Calculated properties

At the PET-OMat-S+D3(BJ) (machine-learned potential) level, Al₂Te₂BrI (Cm) shows a lowest optical phonon at the zone centre (negative if imaginary) of 33.02 cm⁻¹.
At the PET-OMat-S (machine-learned potential) level, ZnO₂ (Pa3̄) (biaxial ε_∥ = +1%, (001) plane) shows a volume of 10.2 Å³/atom.
According to GGA-PBEsol, In₃GaP₂Sb₂ (R3m) (+3.6% biaxial strain parallel to (0001), zero out-of-plane strain) (remark: without LO-TO splitting) has a top optical phonon of 316 cm-1.
According to r²SCAN, CaSbN (P21/m) (remark: without LO-TO splitting) has a top optical phonon of 632 cm-1.
According to GGA-PBEsol, ZnHgSe2 (P3m1) has a volume of 25.6 Å³/atom.
According to GGA-PBEsol, Na2Ag2ThS4 (C2/m) has a bulk modulus of 37 GPa.
According to HISS, NbTi₂Ru (P4/mmm) has a density of states within about 0.2 eV of the Fermi level of 0.673 states/eV per atom and a mean Fermi velocity of 4.287 10⁵ m/s.
At the SCAN level, RbTlIn₂Cl₄ (P2/m) (biaxial ε_∥ = +2.4%, (010) plane) shows a calculated band gap of 2.46 eV.